Computed values

Task: estimate the TASK result for N replacing O near the interface of an amorphous Al$_2$O$_3$ layer on amorphous InGaZn$_4$O$_7$ (1.0 Å into the amorphous InGaZn4O7 from interface 1, at a site bonded to 1 Al + 2 Ga + 1 Zn) (remark: one site in one model; a metastable level in HSE06; the glass itself may hold the carrier; includes a wider rearrangement of the stack; the same calculation in HSE06 missed its lab check).
Answer: (+3/+2) charge transition level above the a-InGaZn$_4$O$_7$ VBM 0.46 eV, (+2/+1) charge transition level above the a-InGaZn$_4$O$_7$ VBM 0.84 eV and (+2/0) charge transition level above the a-InGaZn$_4$O$_7$ VBM 0.25 eV

Q: What does HSE06 give for C on O's site with added H near the interface of amorphous HfO2 on amorphous InGaZn4O7 (3.7 Å into the amorphous InGaZn4O7 from interface 1) (remark: one site in one model; one charge is only metastable; the passivant doesn't stay bonded at the defect; includes a wider rearrangement of the stack; an unsure charge correction; this method missed its lab check)?
A: The (+5/+4) charge transition level above the a-InGaZn$_4$O$_7$ VBM is 5.12 eV.